Simulation summary

Calculations on Sn incorporated on the Al sublattice (SnAl) (site 1 of 5) in Al₅Ru₈Ti₃ in I4mm, No. 107 (site fraction 1/10) with r2SCAN yield a density of electronic states g(E) within roughly 0.4 eV on either side of the Fermi level of 0.623 states/eV per atom.
Calculations on Co₃MnNi₃Pd in Pm, No. 6 with PBEsol yield a density of electronic states g(E) within roughly 0.4 eV on either side of the Fermi level of 1.234 states/eV per atom, a spin polarisation in the vicinity of the Fermi level of -33.05 %, a max. atomic spin moment m_s of 2.859 μB and a mixing enthalpy with respect to P6̄m2 MnPdNi₆ and P6̄m2 MnPdCo₆ of -3.452 meV atom⁻¹.
With r2SCAN, we obtain for a neutral Hf antisite on the As site (HfAs) (site 2 of 2) in As₆Ca₃HfSc₂ in C2/m, No. 12 (supercell size: 36 atoms) a density of electronic states g(E) within roughly 0.4 eV on either side of the Fermi level of 0.215 states/eV per atom.
Calculations on Nb incorporated on the vanadium sublattice (Nb_V) (15-fold site) in pentavanadium trisilicide in P6₃/mcm, No. 193 (site fraction 1/20) with r2SCAN+rVV10 (remark: doubtful) yield a density of electronic states g(E) within roughly 0.4 eV on either side of the Fermi level of 0.693 states/eV per atom.
Calculations on Ag₂Au₇In₂ in C2/m, No. 12 with PBEsol yield a density of electronic states g(E) within roughly 0.4 eV on either side of the Fermi level of 0.315 states/eV per atom.
Calculations on neutral N in an interstitial position (Nᵢ) in BiPd₁₄Zr in P4/mmm, No. 123 (supercell size: 32 atoms) with r2SCAN+D3(BJ)+SOC yield a density of electronic states g(E) within roughly 0.4 eV on either side of the Fermi level of 0.827 states/eV per atom.
Calculations on As incorporated on the S sublattice (AsS) (next to 3 Nb) in MoNbS₂Se₂ in Imm2, No. 44 (site fraction 1/8) with LDA yield a density of electronic states g(E) within roughly 0.4 eV on either side of the Fermi level of 0.413 states/eV per atom.
With PBEsol, we obtain for AgMoNb₂Ru₄ in P4/mmm, No. 123 a density of electronic states g(E) within roughly 0.4 eV on either side of the Fermi level of 0.772 states/eV per atom.
Calculations on P incorporated on the C sublattice (PC) in zeta-Fe2N-type ditungsten carbide (25% P substitution) with optB88-vdW yield a density of electronic states g(E) within roughly 0.4 eV on either side of the Fermi level of 0.526 states/eV per atom.
Calculations on Hf incorporated on the Ta sublattice (HfTa) in 1T-tantalum disulfide (site fraction 1/9) with r2SCAN yield a density of electronic states g(E) within roughly 0.4 eV on either side of the Fermi level of 0.439 states/eV per atom.
Calculations on AlRe₈Ti₂Zr in P3m1, No. 156 with LDA yield a density of electronic states g(E) within roughly 0.4 eV on either side of the Fermi level of 0.816 states/eV per atom.
With r2SCAN-L, we obtain for O incorporated on the N sublattice (ON) in N₂SiSnTi₄ in P6̄m2, No. 187 (site fraction 1/8) a density of electronic states g(E) within roughly 0.4 eV on either side of the Fermi level of 0.604 states/eV per atom.